GW (G0W0@r²SCAN) run on Ba2TiO2S2 in P21/m finished: calculated electronic band gap = 4.59 eV